Calculated properties

HSE06 on r2SCAN+rVV10 geometries gives a Pca2_1 ZrO₂ (001) slab in vacuum (6 cation layers) (c as the polar axis, each termination takes up 2 NH₃ per cell of area 27 Å², terminations named for their as-cleaved polarity) (remark: not checked against measurements; the film left that phase as it relaxed, and what it became depends on the search; sensitive to the arrangement of H) a vacuum level at the polarization's positive face minus that at its negative face of 0.00 eV.